Calculated properties

At the r²SCAN+rVV10 level, the reaction Si-CH3 + CH3OH → Si-OCH3 + CH4 of one molecule with one Si-CH3 bond in OSG (SiCOH) with one methyl group per Si atom (modeled as Si22C22O33H66) (site selected as typical, Si–C distance 1.84 Å, first shell of 3 O and 1 C for the attacked Si, 3 H and 1 Si for the leaving C, Si–C–neighbor angles 110°, 111°, 112°) (remark: this method missed its lab check on reaction energies; the glass is a bond-switching model) shows a ΔrG at 25 °C and gas partial pressures of 1 bar each, with the by-product released as a gas of -1.12 eV, a ΔrG at 400 °C and gas partial pressures of 1 bar each, with the by-product released as a gas of -1.00 eV and a ΔrG at 900 °C and gas partial pressures of 1 bar each, with the by-product released as a gas of -0.84 eV.
According to r²SCAN+rVV10, the reaction La-O + NH3 → La-NH2 + H-O of one molecule with one La-O bond in La2O3 with an amorphous structure (one reaction site selected for a low transition state, bond length 2.55 Å, 6 O on the attacked La, 4 La on the leaving O, angles to that bond at O of 89°, 94° and 122°) (remark: this method missed its lab check on reaction energies; a learned potential made the glass; other bonds change too; the search is unsure in glasses with a metal; the attacked bond doesn't fully break) has a ΔG of reaction at 25 °C, 1 bar per gas of 0.17 eV, a ΔG of reaction at 400 °C, 1 bar per gas of 0.79 eV and a ΔG of reaction at 900 °C, 1 bar per gas of 1.57 eV.
According to r²SCAN+rVV10, the reaction Sr-O + HF → Sr-F + H-O of one molecule with one Sr-O bond in SrTiO3 with an amorphous structure (attack at Sr in 7-fold O coordination, breaking a typical 2.65 Å bond to O, which has 1 Ti and 3 Sr nearest neighbors and bond angles of 101°, 116° and 125° with that bond) (remark: this method missed its lab check on reaction energies; a learned potential made the glass; other bonds change too; the search is unsure in glasses with a metal; the molecule falls apart with no barrier) has a ΔG of reaction at 25 °C, 1 bar per gas of -0.54 eV, a ΔG of reaction at 400 °C, 1 bar per gas of 0.05 eV and a ΔG of reaction at 900 °C, 1 bar per gas of 0.81 eV.
At the r²SCAN+rVV10 level, the reaction Si-O + H2S → Si-SH + H-O of one molecule with one Si-O bond in SiCO glass without hydrogen (carbon content 9 at.%, represented by Si42C10O64) (representative scissile bond of 1.63 Å, attacked Si center 4-fold coordinated by O, departing O 2-fold by Si with a bond angle of 134°) (remark: this method missed its lab check on reaction energies; the glass is a bond-switching model) shows a ΔG of reaction at 25 °C, 1 bar per gas of 2.17 eV, a ΔG of reaction at 400 °C, 1 bar per gas of 2.79 eV and a ΔG of reaction at 900 °C, 1 bar per gas of 3.58 eV.
At the r²SCAN+rVV10 level, the reaction P-O + CH3OH → P-OCH3 + H-O of one molecule with one P-O bond in P2O5-SiO2 glass with an atomic ratio Si:P of 8:1 (model composition Si32P4O74) (at one 1.58 Å bond chosen for a low-energy saddle point, where the P under attack has 4 O neighbours and the leaving O has 1 P and 1 Si, its other bond lying at 137° to this one) (remark: this method missed its lab check on reaction energies; the glass is a bond-switching model) shows a ΔG of reaction at 25 °C, 1 bar per gas of 0.30 eV, a ΔG of reaction at 400 °C, 1 bar per gas of 1.03 eV and a ΔG of reaction at 900 °C, 1 bar per gas of 1.96 eV.
According to r²SCAN+rVV10, the reaction Si-O + NH3 → Si-NH2 + H-O of one molecule with one Si-O bond in TiSi2O6 with an amorphous structure (at one 1.66 Å bond chosen for a low-energy saddle point, where the Si under attack has 4 O neighbours and the leaving O has 1 Si and 1 Ti, its other bond lying at 142° to this one) (remark: this method missed its lab check on reaction energies; a learned potential made the glass; other bonds change too; the search is unsure in glasses with a metal; counted from a lower form of the glass) has a ΔG of reaction at 25 °C, 1 bar per gas of 0.28 eV, a ΔG of reaction at 400 °C, 1 bar per gas of 0.91 eV and a ΔG of reaction at 900 °C, 1 bar per gas of 1.69 eV.
At the r²SCAN+rVV10 level, the reaction Nb-O + H2 → Nb-H + H-O of one molecule with one Nb-O bond in Nb2O5 with an amorphous structure (at one Nb–O–Nb bridge of 99° chosen for a low-energy transition state and product, scissile bond 1.88 Å, 5 O around the attacked Nb, 2 Nb around the leaving O) (remark: this method missed its lab check on reaction energies; a learned potential made the glass; other bonds change too; the search is unsure in glasses with a metal; reducing the cations instead may be far more favourable; the attacked bond doesn't fully break) shows a ΔG of reaction at 25 °C, 1 bar per gas of 0.18 eV, a ΔG of reaction at 400 °C, 1 bar per gas of 0.68 eV and a ΔG of reaction at 900 °C, 1 bar per gas of 1.37 eV.
At the r²SCAN+rVV10 level, the reaction Te-O + NH3 → Te-NH2 + H-O of one molecule with one Te-O bond in TeO2 with an amorphous structure (for one 2.12 Å Te–O bond selected for low product energy, attacked Te coordinated by 4 O, leaving O by 2 Te, Te–O–Te angle 141°) (remark: this method missed its lab check on reaction energies; a learned potential made the glass; other bonds change too) shows a ΔG of reaction at 25 °C, 1 bar per gas of 0.48 eV, a ΔG of reaction at 400 °C, 1 bar per gas of 1.13 eV and a ΔG of reaction at 900 °C, 1 bar per gas of 1.96 eV.